Simulation summary

compound; case; theory; remark; result
La- and Ta-codoped o-HfO2 (Pca2₁), La at 3.12% and Ta at 3.12% of the cation sublattice; stress-free, one quasi-random Hf30LaTaO64 cell, uniform polarization reversal through the tetragonal structure; HSE06 on r²SCAN+rVV10 geometries; -; calculated bandgap (at the transition state) 5.55 eV
parallel bilayer of PtS2 on H-MoTe2 in AbA BcA stacking; sites lettered from the bottom, anions in capitals, strained to a common lattice; rev-vdW-DF2; not checked against measurements; calculated bandgap 0.81 eV
(100) 180° DW in the tetragonal phase of BaTiO3; at -3% biaxial strain across the polar axis; HSE06 on r²SCAN+rVV10 geometries; not checked against measurements; "calculated bandgap (of a single domain, on the supercell's k-mesh) 3.47 eV; calculated bandgap (with the walls, on the supercell's k-mesh) 3.45 eV; valence-band offset relative to a single domain 0.00 eV; conduction band offset relative to a single domain -0.02 eV"
rock-salt Al0.83Sc0.17N doped with 8.33 at.% Gd (cation basis); stress-free, one quasi-random Al36Sc8Gd4N48 cell; r²SCAN+rVV10; "the same calculation in HSE06 missed its lab check; 4f levels left out"; calculated bandgap (counting any defect levels) 1.70 eV
TiO2:Al (rutile, 2 Al_Ti + 1 V_O in 16 f.u.); lowest arrangement found, (101) film strained 50% of the way to the lattice of IrO2, space group Cm; r²SCAN+rVV10; "not checked against measurements; the rutile cell can't hold a distortion that may lower it; functionals give different space groups; for one orientation of the dopants"; calculated bandgap 2.32 eV
antipolar orthorhombic (Pbca) HfO2 with Ga on 18.8% of the cation sites and compensating vacancies on 4.69% of the O sites; stress-free, one quasi-random Hf26Ga6O61 cell; HSE06 on r²SCAN+rVV10 geometries; not checked against measurements; calculated bandgap (counting any defect levels) 5.22 eV
180-degree domain wall lying in (100) in ferroelectric Pca21 HfO2; with the tetragonal pattern kept and the polar layers shifted by half a cell, at -3% biaxial strain across the polar axis; r²SCAN+rVV10; not checked against measurements; "calculated bandgap (of a single domain, on the supercell's k-mesh) 4.89 eV; calculated bandgap (with the walls, on the supercell's k-mesh) 4.83 eV; valence-band offset relative to a single domain 0.07 eV; conduction band offset relative to a single domain 0.01 eV"
rocksalt MgO with 1 Mg replaced by Be in a supercell of 16 formula units; (111) film at 0% biaxial strain, space group R3m; HSE06 on r²SCAN+rVV10 geometries; not checked against measurements; calculated bandgap 6.52 eV
polar orthorhombic (Pca21) Hf0.5Zr0.5O2 with Si on 6.25% of the cation sites and uncompensated vacancies on 3.12% of the O sites; stress-free, one quasi-random Hf15Zr15Si2O62 cell; DFT-HSE06; "not checked against measurements; the polar phase is strongly distorted"; calculated bandgap (counting any defect levels) 2.25 eV
Pca2₁ ZrO2 with 6.25% Ti on the cation sites; (111) film at -1% biaxial strain, one quasi-random Zr30Ti2O64 cell; DFT-PBEsol; not checked against measurements; calculated bandgap (counting any defect levels) 3.05 eV
Pca2₁ HfO2 with 3.12% Te on the cation sites; stress-free, one quasi-random Hf31TeO64 cell; DFT-r2SCAN; not checked against measurements; calculated bandgap (counting any defect levels) 4.03 eV
monoclinic (P21/c) Hf0.5Zr0.5O2 with Gd on 6.25% of the cation sites and F on 3.12% of the anion sites; stress-free, one quasi-random Hf15Zr15Gd2O62F2 cell; DFT-HSE06; "not checked against measurements; 4f levels left out"; calculated bandgap (counting any defect levels) 5.54 eV